First-principles data

the gas-phase insertion MoH2(EtCp)2 + SiH2 → MoH(EtCp)2(SiH3) was studied in ωB97X-D3(BJ), where its Hirshfeld (stockholder) charge of molybdenum in the product equals 0.32 e and its Hirshfeld (stockholder) charge of silicon in the product equals 0.07 e.